Computed values

formula	space group	system	theory	remark	result
quartz (SiO<sub>2</sub>)	P3<sub>2</sub>21	sulfur atom occupying an oxygen lattice site complexed with an oxygen vacancy, q = -1, S = 1/2, approximately C1 symmetry	r2SCAN on HSE06 geometries	a lower, rearranged state exists	N↑ − N↓ summed over all O atoms 0.30 electrons; N↑ − N↓ summed over all S atoms 0.03 electrons; N↑ − N↓ summed over all Si atoms 0.67 electrons
rutile SnO<sub>2</sub>	-	antimony atom occupying a tin lattice site complexed with a zinc atom occupying a tin lattice site, net charge 0, electron spin 1/2, roughly Cs local symmetry	DD-PBE0 on HSE06 geometries	-	N↑ − N↓ summed over all O atoms 1.02 electrons; N↑ − N↓ summed over all Sb atoms 0.00 electrons; N↑ − N↓ summed over all Sn atoms -0.01 electrons; N↑ − N↓ summed over all Zn atoms 0.00 electrons
monoclinic ZrO<sub>2</sub>	P2<sub>1</sub>/c	platinum atom occupying a zirconium lattice site, q = -1, S = 1/2, approximately C1 symmetry	PBEsol on HSE06 geometries	this charge is never the stable one	N↑ − N↓ summed over all O atoms 0.35 electrons; N↑ − N↓ summed over all Pt atoms 0.58 electrons; N↑ − N↓ summed over all Zr atoms 0.07 electrons
bixbyite Y<sub>2</sub>O<sub>3</sub>	-	antimony atom occupying an yttrium lattice site, S = 1/2 center of charge +1 and roughly C3 symmetry, on the Y site coordinated by 6 O at 2.28 Å on average	DFT-HSE06	this charge is never the stable one	N↑ − N↓ summed over all O atoms 0.66 electrons; N↑ − N↓ summed over all Sb atoms 0.28 electrons; N↑ − N↓ summed over all Y atoms 0.06 electrons